Simulation summary

We ran PET-OMat-S (machine-learned potential) on Al3PAs2 (space group Imm2) and found that its softest optical mode frequency at q = 0 (negative if unstable) is 94.98 1/cm. When Fe2SiP (space group Pmc21) (no spin) is calculated with PBE, the V/N is 11 Å^3/atom.